We ran ωB97M-V//ωB97X-D3(BJ) on the gas-phase silylation Rh(hfac)(CO)2 + SiH2Cl2 → Rh(SiHCl2)(CO)2 + Hhfac (Hhfac: hexafluoroacetylacetone (enol), hfac: hexafluoroacetylacetonate) (remark: not checked against measurements) and found that its relative enthalpy ΔH of the singlet TS in step 2 of 2 at 298 K (separated reactants as zero) is 89.6 kJ mol⁻¹.
We ran r2SCAN+rVV10 on rescaled rev-vdW-DF2 geometries on H penetration into RhAl(110) (Al/Rh termination) (the most weakly bound atom of an adsorbed layer of 10.6 H atoms/nm² (8 per cell), with the others left on the surface, from its most stable site up to 2.15 Å deep to that 2.15 to 4.3 Å deep) (remark: not checked against measurements; not the effective barrier, as the route passes a lower minimum that would trap the atom) and found that its E_TS − E_IS without zero-point energy is 0.51 eV.